First-principles data

Calculations on the reaction HfCl4 → HfCl3* + Cl* at a full inhibitor layer of aniline (bound by aniline → C6H6N* + H*; 1.4 per nm²) on dehydrated amorphous SiO2 with 1.4 free OH groups per nm² and strained, exposed Si atoms (supercell area 1.45 nm², p_gas = 10 Pa) with transition-state theory on ωB97M-V//r²SCAN+rVV10 (remark: not checked against measurements; an unconfirmed saddle; one patch of a glass that a learned potential made; the slab has a lower form; with estimated vibrations) yield a log k (base 10, k in s⁻¹) for the surface reaction from the adsorbed state at 250 °C of -0.6.